Computed values

Within a mean-field microkinetic model on rev-vdW-DF2 (worse than guessing on published processes), the Ni(CO)<sub>4</sub>/AlH<sub>3</sub>(N(CH<sub>3</sub>)<sub>3</sub>) thermal ALD process for NiAl on Al-terminated NiAl(100) (doses: 10 Pa for 2 s then 100 Pa for 10 s, with 5 s purges) (remark: this model missed its lab check; growth from the precursor alone may be false; the model has no sink for the precursor's carbon, so any that stays limits growth; saturation is unsure, as dense layers rebuild the surface; unlimited, CVD-like growth from an endless supply of gas, off the film's composition, with solid C favoured; the co-reactant alone keeps depositing its own metal; not yet steady) is found to have a net Al GPC at 200 °C of 320000 atoms/nm² and a net Ni GPC at 200 °C of 61 atoms/nm².